zinc-blende gallium phosphide (F-43m, no. 216)
functional: HSE06+D3
theoretical minimum direct band gap: 3.03 eV
theoretical E_g^SOC: 2.18 eV
density ρ: 4.24 g/cm^3
formation energy with respect to competing phases: -406 meV atom⁻¹
lab value: smallest direct gap 2.78 eV (zincblende, 300 K, at zone centre), band gap 2.3 eV (zinc-blende, indirect), density 4.138 g/cm³ (cubic, 300 K)

rubidium zirconate (Pnma, no. 62)
functional: HSE06
theoretical minimum direct band gap: 5.20 eV